Computed values

HSE06 on r2SCAN geometries gives a Ga atom (neighbours O at 1.89, 1.89, 1.97 and 2.01 Å; H at 1.62 Å; nearest metal Zn at 2.93 Å; 1.62 Å from the defect) at interstitial H (charge -1; as H on metal; nearest metals Ga at 1.6 Å, Zn at 2.4 Å, Zn at 2.4 Å, Zn at 2.8 Å and In at 3.0 Å) in low-density non-crystalline InGaZnO4 (mass density 5.24 g/cm³) (remark: such values missed their lab check; a learned potential made the glass; usually not the lowest form at this charge) a ⁷¹Ga C_Q of -22.9 MHz and an asymmetry parameter of the nuclear quadrupole interaction of 0.61.
LAK on r2SCAN geometries gives a Ga atom (bonded to 4 O; 2.65 Å from the defect) at an O vacancy (charge 0; the missing O was bonded to 1 In, 1 Ga and 2 Zn; nearest metals In at 1.5 Å, Zn at 2.2 Å, Zn at 2.3 Å, Ga at 2.7 Å and Zn at 3.5 Å) in amorphous In-Ga-Zn-O (In:Ga:Zn = 1:1:2) (remark: such values missed their lab check; a learned potential made the glass) a ⁷¹Ga C_Q of 25.5 MHz.
LAK on r2SCAN geometries predicts that a Ga atom (bonded to 4 O; 3.54 Å from the defect) at an O vacancy holding one H (charge +1; as H on metal; the missing O was bonded to 3 Ga; nearest metals Ga at 1.7 Å, Ga at 1.8 Å, Ga at 2.2 Å, Ga at 3.5 Å and Ga at 3.5 Å) in non-crystalline Ga-Zn oxide of metal composition Ga:Zn = 5:1 (remark: such values missed their lab check; a learned potential made the glass) has a ⁷¹Ga C_Q of -18.8 MHz.
r2SCAN meta-GGA predicts that a Ga atom (bonded to 4 O; 3.97 Å from the defect) at an O vacancy holding one H (charge +1; as H on metal; the missing O was bonded to 2 Ga and 1 Zn; nearest metals Ga at 1.7 Å, Zn at 1.9 Å, Ga at 2.1 Å, Ga at 2.9 Å and In at 3.5 Å) in amorphous In-Ga-Zn-O (In:Ga:Zn = 1:3:2) (remark: such values missed their lab check; a learned potential made the glass; the sign means little, as η is near 1) has a ⁷¹Ga C_Q of -14.7 MHz and an asymmetry parameter of the nuclear quadrupole interaction of 0.97.
LAK on r2SCAN geometries gives a Ga atom (bonded to 6 O; to 4 O without the defect; 2.32 Å from the defect) at interstitial H (charge -1; as a hydroxyl; nearest metals Ga at 2.3 Å, In at 2.5 Å, In at 2.5 Å, In at 2.8 Å and Ga at 2.9 Å) in amorphous In-Ga-Zn-O (In:Ga:Zn = 3:1:1) (remark: such values missed their lab check; a learned potential made the glass; it may ionize in a larger cell; metals trap two of the electrons, and in HSE06 such forms are almost never as stable as charge +1; includes a lasting rearrangement of the glass) a ⁷¹Ga C_Q of -11.8 MHz.
HSE06 on r2SCAN geometries gives a Ga atom (bonded to 5 O; 3.89 Å from the defect) at interstitial H (charge -1; as H on metal; nearest metals Ga at 1.5 Å, Ga at 2.2 Å, Ga at 2.8 Å, Ga at 3.1 Å and Ga at 3.7 Å) in non-crystalline In-Ga oxide of metal composition In:Ga = 1:2 (remark: such values missed their lab check; a learned potential made the glass; usually not the lowest form at this charge; includes a lasting rearrangement of the glass; the sign means little, as η is near 1) a ⁷¹Ga C_Q of -15.8 MHz.
r2SCAN meta-GGA predicts that a Ga atom (bonded to 4 O at 1.80 to 1.92 Å) in amorphous In-Ga-Zn-O (In:Ga:Zn = 1:3:6) (defect-free, quenched sample 3) (remark: such values missed their lab check; a learned potential made the glass) has a ⁷¹Ga C_Q of -18.9 MHz and an asymmetry parameter of the nuclear quadrupole interaction of 0.49.
LAK on r2SCAN geometries predicts that a Ga atom (bonded to 6 O at 1.94 to 2.15 Å) in amorphous In-Ga-Zn oxide (In:Ga:Zn = 4:1:1) (defect-free, quenched sample 4) (remark: such values missed their lab check; a learned potential made the glass) has a ⁷¹Ga C_Q of 13.9 MHz.
HSE06 on r2SCAN geometries gives a Ga atom (bonded to 4 O; 3.80 Å from the defect) (the higher in coupling of 2 such) at an O vacancy holding one H (charge -1; as H on metal; the missing O was bonded to 4 Zn; nearest metals Zn at 1.6 Å, Zn at 1.8 Å, Zn at 1.9 Å, Zn at 2.1 Å and Zn at 2.9 Å) in non-crystalline Ga-Zn oxide of metal composition Ga:Zn = 1:2 (remark: such values missed their lab check; a learned potential made the glass; it may ionize in a larger cell; metals trap two of the electrons, and in HSE06 such forms are almost never as stable as charge +1) a ⁷¹Ga C_Q of 14.0 MHz.
LAK on r2SCAN geometries gives a Ga atom (bonded to 4 O; 3.76 Å from the defect) at an O vacancy holding one H (charge +1; as H on metal; the missing O was bonded to 2 Ga and 1 Zn; nearest metals Zn at 1.9 Å, Ga at 2.1 Å, Ga at 2.2 Å, Ga at 3.2 Å and Zn at 3.2 Å) in non-crystalline Ga-Zn oxide of metal composition Ga:Zn = 1:1 (remark: such values missed their lab check; a learned potential made the glass) a ⁷¹Ga C_Q of -13.8 MHz.
r2SCAN meta-GGA gives a Ga atom (neighbours O at 1.86, 1.92 and 1.94 Å; H at 1.54 Å; nearest metal Ga at 3.16 Å; 1.54 Å from the defect) at an O vacancy holding one H (charge +1; as H on metal; the missing O was bonded to 3 Ga; nearest metals Ga at 1.7 Å, Ga at 2.5 Å, Ga at 2.6 Å, Ga at 3.6 Å and Ga at 3.6 Å) in Ga2O3 in the amorphous phase (remark: such values missed their lab check; a learned potential made the glass; includes a lasting rearrangement of the glass) a ⁷¹Ga C_Q of -30.6 MHz and an asymmetry parameter of the nuclear quadrupole interaction of 0.52.
LAK on r2SCAN geometries gives a Ga atom (bonded to 4 O at 1.84 to 1.89 Å) in amorphous In-Ga-Zn-O (In:Ga:Zn = 1:2:1) (defect-free, quenched sample 3) (remark: such values missed their lab check; a learned potential made the glass) a ⁷¹Ga C_Q of -9.6 MHz.
r2SCAN meta-GGA gives a Ga atom (bonded to 5 O; 3.33 Å from the defect) at an O vacancy holding one H (charge +1; as H on metal; the missing O was bonded to 2 In and 1 Ga; nearest metals In at 1.9 Å, In at 2.1 Å, Ga at 2.6 Å, Ga at 3.1 Å and Ga at 3.3 Å) in amorphous In-Ga oxide (In:Ga = 2:1) (remark: such values missed their lab check; a learned potential made the glass) a ⁷¹Ga C_Q of -23.6 MHz and an asymmetry parameter of the nuclear quadrupole interaction of 0.78.
LAK on r2SCAN geometries predicts that a Ga atom (bonded to 5 O; 3.84 Å from the defect) at an O vacancy (charge +2; the missing O was bonded to 3 In and 1 Ga; nearest metals In at 2.2 Å, Ga at 2.3 Å, In at 2.5 Å, In at 2.6 Å and Ga at 3.8 Å) in non-crystalline In-Ga oxide of metal composition In:Ga = 1:1 (remark: such values missed their lab check; a learned potential made the glass) has a ⁷¹Ga C_Q of 22.8 MHz.
LAK on r2SCAN geometries predicts that a Ga atom (bonded to 4 O; 3.37 Å from the defect) at interstitial H (charge +1; as a hydroxyl; nearest metals Zn at 2.4 Å, In at 2.7 Å, In at 2.7 Å, In at 2.7 Å and Ga at 3.4 Å) in amorphous In-Ga-Zn-O (In:Ga:Zn = 3:1:2) (remark: such values missed their lab check; a learned potential made the glass) has a ⁷¹Ga C_Q of -12.8 MHz.
LAK on r2SCAN geometries predicts that a Ga atom (bonded to 4 O at 1.78 to 1.90 Å) in amorphous In-Ga-Zn-O (In:Ga:Zn = 2:1:2) (defect-free, quenched sample 2) (remark: such values missed their lab check; a learned potential made the glass) has a ⁷¹Ga C_Q of -23.5 MHz.
HSE06 on r2SCAN geometries predicts that a Ga atom (bonded to 5 O at 1.84 to 2.08 Å) in amorphous In-Ga-Zn-O (In:Ga:Zn = 2:2:1) (defect-free, quenched sample 4) (remark: such values missed their lab check; a learned potential made the glass) has a ⁷¹Ga C_Q of -13.4 MHz.
HSE06 on r2SCAN geometries predicts that a Ga atom (bonded to 4 O; 2.77 Å from the defect) at an O vacancy holding two H (charge +2; as one H on metal and a hydroxyl; the missing O was bonded to 3 In; nearest metals In at 2.0 Å, In at 2.2 Å, In at 2.2 Å, Ga at 3.0 Å and Zn at 3.1 Å) in amorphous In-Ga-Zn-O (In:Ga:Zn = 4:2:3) (remark: such values missed their lab check; a learned potential made the glass) has a ⁷¹Ga C_Q of 13.2 MHz.
LAK on r2SCAN geometries gives a Ga atom (bonded to 4 O; 3.93 Å from the defect) at an O vacancy holding one H (charge -1; as H on metal; the missing O was bonded to 2 In and 2 Ga; nearest metals Ga at 2.0 Å, In at 2.1 Å, In at 2.2 Å, Ga at 2.2 Å and In at 3.5 Å) in amorphous In-Ga-Zn oxide (In:Ga:Zn = 3:2:1) (remark: such values missed their lab check; a learned potential made the glass; metals trap two of the electrons, and in HSE06 such forms are almost never as stable as charge +1) a ⁷¹Ga C_Q of 10.8 MHz.
HSE06 on r2SCAN geometries predicts that a Ga atom (with a share of the trapped electrons; neighbours O at 1.85, 1.93 and 1.94 Å; nearest metal In at 2.71 Å; 1.51 Å from the defect) at an O vacancy (charge 0; the missing O was bonded to 1 In and 2 Ga; nearest metals Ga at 1.5 Å, In at 1.9 Å, Ga at 2.4 Å, Ga at 2.7 Å and Ga at 3.5 Å) in non-crystalline In-Ga oxide of metal composition In:Ga = 3:1 (remark: such values missed their lab check; a learned potential made the glass) has a ⁷¹Ga C_Q of 19.1 MHz and an asymmetry parameter of the nuclear quadrupole interaction of 0.40.
r2SCAN meta-GGA gives a Ga atom (bonded to 4 O at 1.81 to 1.85 Å) in amorphous In-Ga-Zn-O (In:Ga:Zn = 1:4:1) (defect-free, quenched sample 2) (remark: such values missed their lab check; a learned potential made the glass) a ⁷¹Ga C_Q of 14.8 MHz and an asymmetry parameter of the nuclear quadrupole interaction of 0.40.
r2SCAN meta-GGA gives a Ga atom (bonded to 4 O; 2.65 Å from the defect) at interstitial H (charge -1; as a hydroxyl; nearest metals Ga at 2.5 Å, Ga at 2.7 Å, In at 2.8 Å, In at 3.0 Å and Ga at 3.2 Å) in amorphous In-Ga-Zn oxide (In:Ga:Zn = 2:3:1) (remark: such values missed their lab check; a learned potential made the glass; it may ionize in a larger cell; metals trap two of the electrons, and in HSE06 such forms are almost never as stable as charge +1) a ⁷¹Ga C_Q of 16.3 MHz and an asymmetry parameter of the nuclear quadrupole interaction of 0.57.
HSE06 on r2SCAN geometries gives a Ga atom (bonded to 4 O at 1.82 to 1.87 Å) (the 3rd highest in coupling of 3 such) in amorphous In-Ga-Zn-O (In:Ga:Zn = 1:1:4) (defect-free, quenched sample 2) (remark: such values missed their lab check; a learned potential made the glass) a ⁷¹Ga C_Q of 10.2 MHz.
LAK on r2SCAN geometries gives a Ga atom (with a share of the trapped electrons; neighbours O at 1.87, 1.88 and 1.95 Å; nearest metal Zn at 2.72 Å; 1.56 Å from the defect) at an O vacancy (charge 0; the missing O was bonded to 1 Ga and 2 Zn; nearest metals Ga at 1.6 Å, Zn at 1.7 Å, Zn at 1.8 Å, In at 3.0 Å and Ga at 3.4 Å) in amorphous In-Ga-Zn oxide (In:Ga:Zn = 5:1:3) (remark: such values missed their lab check; a learned potential made the glass) a ⁷¹Ga C_Q of 14.0 MHz and an asymmetry parameter of the nuclear quadrupole interaction of 0.21.